Pd1 Pt1 Si4 Ti2 (space group Pm), +2% uniaxial strain along [010] by DFT (r2SCAN) -> longest Ti bond length in the first coordination shell 2.827 Å, average transverse strain -0.795 %
Nb1 O8 Ti3 (space group Immm) by DFT-PBEsol -> longest Ti bond length in the first coordination shell 1.996 Å
TiTa2NbC4 (space group Cm), -3% biaxial strain in the (010) plane by DFT-PBEsol -> longest Ti bond length in the first coordination shell 2.180 Å, perpendicular strain ε_⊥ along the (010) normal 1.906 %
FeB-type TiSi, -2.4% uniaxial strain along [100] by DFT (LDA) -> longest Ti bond length in the first coordination shell 2.694 Å, average transverse strain 0.665 %
Ti8Si5Ge3 (space group Pm), +2% uniaxial strain along [010] by DFT-PBE -> longest Ti bond length in the first coordination shell 3.077 Å, average transverse strain -1.176 %
HfZrTi2Si2Ge2 (space group Pm), -2% biaxial strain in the (100) plane by DFT (r2SCAN) -> longest Ti bond length in the first coordination shell 2.913 Å, perpendicular strain ε_⊥ along the (100) normal 1.841 %
HfW2TiO8 (space group Cmm2), -0.75% biaxial strain in the (001) plane by DFT-PBE -> longest Ti bond length in the first coordination shell 2.132 Å, perpendicular strain ε_⊥ along the (001) normal 0.841 %
O9 Sr3 Ti2 Zr1 (space group Cmmm), -2.25% biaxial strain in the (001) plane by DFT (r2SCAN) -> longest Ti bond length in the first coordination shell 2.035 Å, perpendicular strain ε_⊥ along the (001) normal 1.325 %
N5 Nb1 Ti2 Zr2 (space group C2/m), -1% biaxial strain in the (001) plane by DFT (r2SCAN) -> longest Ti bond length in the first coordination shell 2.224 Å, perpendicular strain ε_⊥ along the (001) normal 0.683 %
Si4 Ti1 W1 (space group F222), +0.8% biaxial strain in the (001) plane by DFT-PBEsol -> longest Ti bond length in the first coordination shell 3.187 Å, perpendicular strain ε_⊥ along the (001) normal -0.485 %
brookite TiO2, -1.5% uniaxial strain along [010] by DFT-PBE -> longest Ti bond length in the first coordination shell 2.088 Å, average transverse strain 0.531 %
Al8 Mo1 Ti3 (space group Amm2), +1.5% uniaxial strain along [100] by DFT (r2SCAN) -> longest Ti bond length in the first coordination shell 3.042 Å, average transverse strain -0.407 %
Zr2TiVSi4 (space group Pmmm), at 2.5 GPa by DFT-PBE -> longest Ti bond length in the first coordination shell 2.910 Å, ΔV/V -1.909 %
Hf1 O6 Pb1 Sr1 Ti1 (space group Pmmm), +3% biaxial strain in the (001) plane by DFT-PBEsol -> longest Ti bond length in the first coordination shell 2.076 Å, perpendicular strain ε_⊥ along the (001) normal -2.115 %
Al1 Cu1 Ti2 (space group Cmmm), +2.4% uniaxial strain along [100] by DFT (r2SCAN) -> longest Ti bond length in the first coordination shell 2.868 Å, average transverse strain -0.854 %
C6 Ta5 Ti1 (space group C2/m), +3% biaxial strain in the (001) plane by DFT (r2SCAN) -> longest Ti bond length in the first coordination shell 2.250 Å, perpendicular strain ε_⊥ along the (001) normal -1.862 %